Simulation summary

[GGA-PBEsol] Ga3AlP3As in No. 160, neutral P vacancy (VP) (site 3 of 3), 32-atom cell (remark: doubtful): net spin magnetization integrated over the cell = 0.096 Bohr magnetons, max. atomic spin moment m_s = 0.009 Bohr magnetons
[AM05] beta-Si3N4 in No. 176, Ge-for-N substitution (GeN) (site 1 of 2), 1 in 16 (remark: doubtful): net spin magnetization integrated over the cell = 0.500 Bohr magnetons, max. atomic spin moment m_s = 0.081 Bohr magnetons
[GGA-PBEsol] GeSi11 in P3m1, As substituting for Ge, 1 in 4 (remark: doubtful): net spin magnetization integrated over the cell = 0.181 Bohr magnetons, max. atomic spin moment m_s = 0.005 Bohr magnetons
[r²SCAN] HfZr2TiO8 in Pm, Cu substituting for Ti, 1 in 4: net spin magnetization integrated over the cell = 1 Bohr magnetons, max. atomic spin moment m_s = 0.729 Bohr magnetons
[GGA-PBE] antifluorite Li2Se in Fm-3m, Cl substituting for Se, 1 in 16 (remark: doubtful): net spin magnetization integrated over the cell = 0.185 Bohr magnetons, max. atomic spin moment m_s = 0.002 Bohr magnetons
[PBE+D3(BJ)] Hf3ZrS5Se3 in No. 6, Cl-for-S substitution (ClS) (site 3 of 5), 1 in 10 (remark: doubtful): net spin magnetization integrated over the cell = 0.322 Bohr magnetons, max. atomic spin moment m_s = 0.065 Bohr magnetons
[HSE] CdZn2Se3 in P3m1, neutral Cd vacancy, 24-atom cell (remark: doubtful): net spin magnetization integrated over the cell = 1.999 Bohr magnetons
[RPBE] ZrO2 in No. 68, N-for-O substitution (NO), under -3.6% of biaxial strain in the (110) plane, 25% N: net spin magnetization integrated over the cell = 0.982 Bohr magnetons, max. atomic spin moment m_s = 0.618 Bohr magnetons
[GGA-PBE] Hf2PtNiGe2 in No. 115, Au-for-Ni substitution (AuNi), 1 in 4 (remark: doubtful): net spin magnetization integrated over the cell = 0.161 Bohr magnetons, max. atomic spin moment m_s = 0.017 Bohr magnetons
[HSE03] MoVS3Te in No. 156, neutral S-on-Mo antisite (S_Mo), 24-atom cell: net spin magnetization integrated over the cell = 4.511 Bohr magnetons, max. atomic spin moment m_s = 1.130 Bohr magnetons
[GGA-PBEsol] La5YO9 in No. 8, neutral La vacancy (VLa) (site 1 of 5), 45-atom cell: net spin magnetization integrated over the cell = 2.999 Bohr magnetons, max. atomic spin moment m_s = 0.234 Bohr magnetons
[RPBE] Rb3CsCl3I in Pm-3m, Se substituting for I, 1 in 4: net spin magnetization integrated over the cell = 1 Bohr magnetons, max. atomic spin moment m_s = 0.821 Bohr magnetons
[r²SCAN] Ga2AlAs3 in No. 156, Fe-for-Ga substitution (FeGa) (site 1 of 2), 1 in 8: net spin magnetization integrated over the cell = 5 Bohr magnetons, max. atomic spin moment m_s = 3.622 Bohr magnetons
[GGA-PBE] rhombohedral perovskite BiAlO3, Ti-for-Al substitution (TiAl), 1 in 8 (remark: doubtful: the moment doesn't fit the electron count, so bands are partly filled on this k-mesh): net spin magnetization integrated over the cell = 0.778 Bohr magnetons, max. atomic spin moment m_s = 0.568 Bohr magnetons
[r²SCAN+rVV10] ScGaAlInO6 in No. 146, Cd-for-Al substitution (CdAl), 1 in 4: net spin magnetization integrated over the cell = 1 Bohr magnetons, max. atomic spin moment m_s = 0.128 Bohr magnetons
[GGA-PBEsol] NaAlSTe in No. 25, Bi-for-Te substitution (BiTe), 1 in 8 (remark: doubtful): net spin magnetization integrated over the cell = 0.406 Bohr magnetons, max. atomic spin moment m_s = 0.120 Bohr magnetons
[B3LYP] Sn2S3Se in No. 156, N-for-S substitution (NS) (site 1 of 3), 1 in 12: net spin magnetization integrated over the cell = 1 Bohr magnetons, max. atomic spin moment m_s = 0.591 Bohr magnetons
[PBE+D3(BJ)] GeSi5N8 in I-4, neutral Si vacancy (site 1 of 2), 28-atom cell: net spin magnetization integrated over the cell = 4 Bohr magnetons, max. atomic spin moment m_s = 0.470 Bohr magnetons
[GGA-PBE] Sc3Ga2AlN6 in No. 156, Hg-for-Ga substitution (HgGa) (site 1 of 2), 1 in 6 (remark: doubtful: the moment doesn't fit the electron count, so bands are partly filled on this k-mesh): net spin magnetization integrated over the cell = 0.750 Bohr magnetons, max. atomic spin moment m_s = 0.105 Bohr magnetons
[GGA-PBE] Ga3PAs2 in P3m1, neutral As vacancy (site 1 of 4), 36-atom cell (remark: doubtful): net spin magnetization integrated over the cell = 0.500 Bohr magnetons, max. atomic spin moment m_s = 0.056 Bohr magnetons
[GGA-PBEsol] elpasolite Cs2NaYF6, S-for-F substitution (SF), 16.7% S: net spin magnetization integrated over the cell = 1 Bohr magnetons, max. atomic spin moment m_s = 0.966 Bohr magnetons
[SCAN] wurtzite BN, C-for-N substitution (CN), 1 in 24 (remark: doubtful): net spin magnetization integrated over the cell = 0.333 Bohr magnetons, max. atomic spin moment m_s = 0.057 Bohr magnetons
[GGA-PBE] zinc-blende InAs in F-43m, neutral As vacancy, 32-atom cell (remark: doubtful: the moment doesn't fit the electron count, so bands are partly filled on this k-mesh): net spin magnetization integrated over the cell = 0.749 Bohr magnetons, max. atomic spin moment m_s = 0.031 Bohr magnetons
[rev-vdW-DF2] MnBi2S2Te2 in No. 160, Sn-for-Bi substitution (SnBi) (next to 6 S), 12.5% Sn: net spin magnetization integrated over the cell = 18.99 Bohr magnetons, max. atomic spin moment m_s = 4.142 Bohr magnetons